Computed values

formula; system; theory; remark; result
slab of Si(110) whose top-layer atoms are each capped with one F; etch step F2(g) → F (on a further Si) + F (on the site's neighbour Si), with the surface's Si-Si parted (the first reaction of F2 near the Si-Si chain bond of (*Si)(*SiF)2SiF), supercell cross-section 1.25 nm²; RPBE//r²SCAN+rVV10; not checked against measurements; "adsorption energy before reaction (negative if bound) 0.11 eV; reaction energy (from the separated reactants to the product) -5.56 eV"
unpassivated Ge(100) p(2×2) surface with buckled dimers; reaction AlMe3 → AlMe2* + Me* (dissociative adsorption), periodic surface cell, 1.28 nm²; RPBE//r²SCAN+rVV10; "not checked against measurements; a more strongly bound state lies off this path"; adsorption energy before reaction (negative if bound) 0.25 eV